First-principles data

compound  space group  system  theory  remark  result
(100)-oriented tetragonal TiWO$_4$ surface  P-42$_1$m  d$_{slab}$ = 9.6 Å  LDA  -  surface energy 1.41 J/m²
monoclinic Hg$_2$As$_3$I  C2/c  -  GGA-PBEsol  -  bulk modulus 43 GPa
Ge2Si  Imma  (100) surface, 4.0 Å film, hydrogen-capped  r²SCAN  -  computed band gap 2.38 eV
orthorhombic CrSBr  Pmmn  neutral chromium-site vacancy (V$_{\mathrm{Cr}}$), 36-site supercell, all Δμ = 0 relative to the elemental phases  PET-OMat-S (machine-learned potential)  doubtful: it includes the strain energy of another functional's geometry  formation energy 3.34 eV